At the HSE06@PBE level, SnSi2Ge3 [No. 44] (uniaxial strain ∥ [001]: +1%) shows a theoretical band gap of 0.82 eV.
At the PBE0@PBE level, Zn3HgSe4 [No. 156] shows a theoretical band gap of 1.82 eV.